DFT results

Ga2AlB2As5 [Cm], Ge-on-B substitution (site 1 of 2), substitution level 1/12
functional: HSE06
theoretical ε(lowest unoccupied) − ε(highest occupied): 0.000 eV

K2TaNbO6 [Cm], Ti-on-Nb substitution, substitution level 1/4
functional: DD-PBE0
theoretical ε(lowest unoccupied) − ε(highest occupied): 0.000 eV
highest spin moment of any atom: 0.106 Bohr magnetons

tantalum phosphide (TaP) [I41md], Mn-on-Ta substitution, substitution level 1/18
functional: r2SCANh
remark: doubtful: the moment doesn't fit the electron count, so bands are partly filled on this k-mesh
theoretical ε(lowest unoccupied) − ε(highest occupied): 0.000 eV
total spin moment per cell: 2.25 Bohr magnetons
highest spin moment of any atom: 3.703 Bohr magnetons

15R-silicon carbide [R3m], Mn-on-Si substitution (site 2 of 5), substitution level 1/20
functional: HSE06
theoretical ε(lowest unoccupied) − ε(highest occupied): 0.000 eV
total spin moment per cell: 3 Bohr magnetons
highest spin moment of any atom: 3.266 Bohr magnetons

AgInP2Se6 [P-31c], Mg substituting for Ag, 1 in 4
functional: HSE06+D3(BJ)
theoretical ε(lowest unoccupied) − ε(highest occupied): 0.000 eV

InGaSeTe [R3m]
functional: rev-vdW-DF2
theoretical ε(lowest unoccupied) − ε(highest occupied): 0.101 eV

Lu4Zr3O12 [P-1], neutral Zr vacancy (site 1 of 2), 38-atom cell
functional: GGA-PBEsol
theoretical ε(lowest unoccupied) − ε(highest occupied): 0.059 eV

beta-mercury sulfide, N-on-S substitution, substitution level 1/16
functional: r²SCAN
theoretical ε(lowest unoccupied) − ε(highest occupied): 0.000 eV

strontium metasilicate (SrSiO3) [Pm-3m], Ir-on-Sr substitution, substitution level 1/8
functional: TASK
theoretical ε(lowest unoccupied) − ε(highest occupied): 1.691 eV

In8N3P2As3 [Pm], neutral P vacancy (site 2 of 2), periodic cell with 32 atoms
functional: HSE06
theoretical ε(lowest unoccupied) − ε(highest occupied): 0.000 eV

Ta3Al2C [P4132], Na-on-Al substitution, substitution level 1/8
functional: mBEEF
remark: doubtful: the cell isn't fully relaxed
theoretical ε(lowest unoccupied) − ε(highest occupied): 0.000 eV

HfSn3O8 [Cm], neutral O vacancy (site 8 of 8), 36-atom cell
functional: r2SCAN+rVV10
theoretical ε(lowest unoccupied) − ε(highest occupied): 1.518 eV

In4GaAs3Sb2 [Cm], neutral As vacancy (site 3 of 3), periodic cell with 30 atoms
functional: LDA
theoretical ε(lowest unoccupied) − ε(highest occupied): 0.000 eV

SnGeSSe3 [P3m1], Bi-on-Ge substitution (next to 6 Se), substitution level 1/6
functional: LDA
theoretical ε(lowest unoccupied) − ε(highest occupied): 0.000 eV

coloradoite (mercury telluride), Sn-on-Te substitution, substitution level 1/16
functional: SCAN+rVV10
theoretical ε(lowest unoccupied) − ε(highest occupied): 0.000 eV

Cd7Se5Te2 [R3m]
functional: GGA-PBEsol
theoretical ε(lowest unoccupied) − ε(highest occupied): 0.036 eV

Ga8PAs4Sb3 [Cm], neutral Ga vacancy (site 5 of 8), periodic cell with 32 atoms
functional: HSE06
theoretical ε(lowest unoccupied) − ε(highest occupied): 0.000 eV

In4NP3 [Amm2]
functional: LDA
theoretical ε(lowest unoccupied) − ε(highest occupied): 0.000 eV

Sr4FeSbO8 [Cmmm], neutral Sr vacancy (site 2 of 2), 28-atom cell
functional: TASK
remark: not the ground state
theoretical ε(lowest unoccupied) − ε(highest occupied): 0.258 eV

Ga3AlB11P15 [P1]
functional: SOGGA
theoretical ε(lowest unoccupied) − ε(highest occupied): 0.187 eV

α-germanium selenide, Re-on-Ge substitution, substitution level 1/16
functional: HSE06
remark: doubtful: the run may have ended in a false, metastable or unconverged electronic or spin state
theoretical ε(lowest unoccupied) − ε(highest occupied): 0.000 eV

Sn7Ge9 [P3m1], neutral Sn vacancy (site 7 of 7), periodic cell with 48 atoms
functional: HSE06
theoretical ε(lowest unoccupied) − ε(highest occupied): 0.000 eV

CsZn4P2As [P4/mmm]
functional: LDA
theoretical ε(lowest unoccupied) − ε(highest occupied): 0.000 eV

wolframite-type nickel molybdate [P2/c], Ta-on-Mo substitution, substitution level 1/4
functional: r²SCAN
theoretical ε(lowest unoccupied) − ε(highest occupied): 0.000 eV